DFT results

According to PET-OMAD-S (machine-learned potential), Au3Cu3In2 (Amm2) has a polycrystalline shear modulus in the Voigt-Reuss-Hill approximation of 23.49 GPa and a modulus of elasticity (Hill average) of 65.86 GPa.
At the PET-OMat-S (machine-learned potential) level, Sr2AlNbO6 (P4/mmm) shows a polycrystalline shear modulus in the Voigt-Reuss-Hill approximation of 105.2 GPa, a modulus of elasticity (Hill average) of 259.7 GPa, an elastic constant C11 of 321.6 GPa, an elastic constant C12 of 86.75 GPa, an elastic constant C13 of 96.05 GPa and an elastic constant C33 of 271.6 GPa.